DFT results

We ran r²SCAN on a substitutional gold atom next to an interstitial oxygen atom in silicon-I (charge -1, Cs symmetry, local vibrational mode: the 2nd highest of 2, mostly of atoms other than the defect's O) and found that its harmonic wavenumber is 602 cm⁻¹, its ω_harm (64-site cell, 1 k-point) is 605 cm⁻¹ and its harmonic wavenumber after ¹⁶O → ¹⁸O isotopic substitution of the defect's oxygen is 601 cm⁻¹.